DFT results

MgCdZn2O4 (Cmmm, orthorhombic), neutral magnesium-on-zinc antisite, 32-atom supercell by HSE06 → mean radial shift ⟨Δr⟩ of the defect's first neighbours (negative if inward) -0.021 Å, maximum host-atom displacement 0.023 Å
Ca2Rh (I4/mcm, tetragonal), neutral rhodium vacancy, 24-atom supercell by r²SCAN → mean radial shift ⟨Δr⟩ of the defect's first neighbours (negative if inward) 0.099 Å, maximum host-atom displacement 0.126 Å
HfPt7 (C2/m, monoclinic), neutral hafnium-on-platinum antisite (next to 12 Pt), 32-atom supercell by r²SCAN → mean radial shift ⟨Δr⟩ of the defect's first neighbours (negative if inward) -0.008 Å, maximum host-atom displacement 0.037 Å
CaPd7 (Fm-3m, cubic), neutral calcium vacancy, 32-atom supercell by r²SCAN → mean radial shift ⟨Δr⟩ of the defect's first neighbours (negative if inward) -0.094 Å, maximum host-atom displacement 0.094 Å
MgTi5Ni6 (C2/m, monoclinic), neutral titanium vacancy (site 1 of 3), 24-atom supercell by r²SCAN (remark: doubtful: the result may have an error that comes from the set-up or the analysis) → mean radial shift ⟨Δr⟩ of the defect's first neighbours (negative if inward) 0.093 Å
Ba2Ta2O7 (C2/m, monoclinic), neutral oxygen vacancy (site 3 of 3), 33-atom supercell by HSE06 → mean radial shift ⟨Δr⟩ of the defect's first neighbours (negative if inward) 0.375 Å, maximum host-atom displacement 0.639 Å
CaIr4Si2 (P42/mnm), neutral Ir-on-Ca antisite, 28-atom cell by r²SCAN → mean radial shift ⟨Δr⟩ of the defect's first neighbours (negative if inward) -0.033 Å, maximum host-atom displacement 0.292 Å
Pt2Pd8Sn (P-1, triclinic), neutral platinum vacancy, 33-atom supercell by r²SCAN → mean radial shift ⟨Δr⟩ of the defect's first neighbours (negative if inward) -0.034 Å, maximum host-atom displacement 0.097 Å
Ta4AuC2P (P-6m2, hexagonal), neutral carbon-on-gold antisite, 32-atom supercell by r²SCAN (remark: doubtful: the result may have an error that comes from the set-up or the analysis) → mean radial shift ⟨Δr⟩ of the defect's first neighbours (negative if inward) -0.043 Å
LaCu2GaSn (P4/nmm, tetragonal), neutral gallium-on-tin antisite, 30-atom supercell by r²SCAN → mean radial shift ⟨Δr⟩ of the defect's first neighbours (negative if inward) -0.200 Å, maximum host-atom displacement 0.258 Å
Ti4IrRh (P4/mmm), neutral Ti vacancy (next to 1 Ir, 4 Rh and 9 Ti), 24-atom cell by r²SCAN → mean radial shift ⟨Δr⟩ of the defect's first neighbours (negative if inward) -0.025 Å, maximum host-atom displacement 0.076 Å
Y8Si3Te3Se (R-3m, rhombohedral), neutral tellurium vacancy, 30-atom supercell by r²SCAN → mean radial shift ⟨Δr⟩ of the defect's first neighbours (negative if inward) -0.052 Å, maximum host-atom displacement 0.075 Å
La2Pd2Bi (P4/mbm, tetragonal), neutral lanthanum vacancy, 30-atom supercell by r²SCAN → mean radial shift ⟨Δr⟩ of the defect's first neighbours (negative if inward) 0.043 Å, maximum host-atom displacement 0.085 Å
BaPbCl4 (P4/mmm, tetragonal), neutral chlorine vacancy, 24-atom supercell by r²SCAN → mean radial shift ⟨Δr⟩ of the defect's first neighbours (negative if inward) -0.069 Å, maximum host-atom displacement 0.273 Å
Zr5Sb3 (P63/mcm, hexagonal), neutral zirconium vacancy (8-fold site), 32-atom supercell by r²SCAN → mean radial shift ⟨Δr⟩ of the defect's first neighbours (negative if inward) -0.073 Å, maximum host-atom displacement 0.107 Å
SnClBr (Pnma, orthorhombic), neutral bromine vacancy, 24-atom supercell by r²SCAN+rVV10 → mean radial shift ⟨Δr⟩ of the defect's first neighbours (negative if inward) -0.241 Å, maximum host-atom displacement 0.253 Å
TiAl7 (Fm-3m), neutral Al vacancy (next to 10 Al and 2 Ti), 32-atom cell by r²SCAN → mean radial shift ⟨Δr⟩ of the defect's first neighbours (negative if inward) -0.024 Å, maximum host-atom displacement 0.088 Å
GaP (gallium phosphide) (R-3m, rhombohedral), neutral phosphorus vacancy, 28-atom supercell by r²SCAN → mean radial shift ⟨Δr⟩ of the defect's first neighbours (negative if inward) -0.158 Å, maximum host-atom displacement 0.334 Å
Rh2PtIn (I4/mmm, tetragonal), neutral indium-on-platinum antisite, 32-atom supercell by r²SCAN → mean radial shift ⟨Δr⟩ of the defect's first neighbours (negative if inward) 0.035 Å, maximum host-atom displacement 0.081 Å
Ge8SSe6Te (P1, triclinic), neutral selenium vacancy (site 1 of 6), 32-atom supercell by PBEsol → mean radial shift ⟨Δr⟩ of the defect's first neighbours (negative if inward) -0.599 Å, maximum host-atom displacement 3.071 Å
Ti8CO4 (P-4m2, tetragonal), neutral titanium vacancy (next to 4 O), 26-atom supercell by r²SCAN → mean radial shift ⟨Δr⟩ of the defect's first neighbours (negative if inward) -0.009 Å, maximum host-atom displacement 0.088 Å
Ba2Au3InGa4 (P-4m2, tetragonal), neutral gallium-on-gold antisite (4-fold site), 30-atom supercell by r²SCAN → mean radial shift ⟨Δr⟩ of the defect's first neighbours (negative if inward) 0.000 Å, maximum host-atom displacement 0.040 Å
Fe3Al2Si (P63/mmc), neutral Fe vacancy, 36-atom cell by PBEsol → mean radial shift ⟨Δr⟩ of the defect's first neighbours (negative if inward) -0.010 Å, maximum host-atom displacement 0.078 Å
Sc4CN (P2/m), neutral C vacancy, 24-atom cell by PBEsol → mean radial shift ⟨Δr⟩ of the defect's first neighbours (negative if inward) 0.066 Å, maximum host-atom displacement 0.078 Å